First-principles data

We ran MACE-MPA-0+D3(BJ) (machine-learned potential) on In3AlBi4 [P3m1] and found that its mean atomic volume is 36 Å³ per atom.